DFT results

HSE06 predicts that gallium-site osmium in GaN (charge +2, spin 1/2, about Cs symmetry, nucleus: Ga with 4 N at 1.93 to 2.03 Å, 3.27 Å from the atom with the most spin, mean of 2 alike) (remark: the isotropic part lacks core polarization) has a gallium-69 hyperfine parameter along the principal axis of weakest coupling of 13.0 MHz, an intermediate-magnitude principal value of the ⁶⁹Ga hyperfine tensor of 13.7 MHz and a largest-magnitude principal value of the ⁶⁹Ga hyperfine tensor of 27.5 MHz.